AlAu₄ (No. 87), neutral Al_Au defect, 25-atom cell, Au-rich
functional: HSE06
remark: doubtful: it includes the strain energy of another functional's geometry
defect formation energy: 0.59 eV

AgInPt₆ (No. 123), neutral Pt_In defect, 32-atom cell, from the pure elements
functional: LDA
remark: doubtful: it includes the strain energy of another functional's geometry
defect formation energy: 1.49 eV

CGeSi₂ (No. 6), neutral V_Si defect (site 8 of 8), 32-atom cell, from the pure elements
functional: r2SCAN+SOC
remark: doubtful: it includes the strain energy of another functional's geometry
defect formation energy: 1.63 eV

Ir₉NiV₂ (No. 123), neutral Va_Ni defect, 48-atom cell, from the pure elements
functional: PET-OMat-S (machine-learned potential)
defect formation energy: 1.60 eV

Fe₁₅Si (No. 221), neutral V_Fe defect (site 4 of 4), 32-atom cell, Fe-rich
functional: r2SCAN
defect formation energy: 2.01 eV

TaIr7 (Fm-3m), neutral C interstitial, 32-atom cell, Ta-rich
functional: OFR2
remark: doubtful: it includes the strain energy of another functional's geometry
defect formation energy: 2.05 eV

BaMgO₆SrTa (No. 216), neutral Mg_Sr defect, 40-atom cell, from the pure elements
functional: SevenNet-l3i5 (machine-learned potential)
defect formation energy: 2.19 eV

HNa₃Te (No. 221), neutral Cuᵢ defect, 40-atom cell, from the pure elements
functional: HSE06
remark: doubtful: it includes the strain energy of another functional's geometry
defect formation energy: 3.12 eV